Computed values

DFT-PBE predicts that LaBiSc2O6 in P3m1 has a formation energy per atom of -2.74 eV atom⁻¹.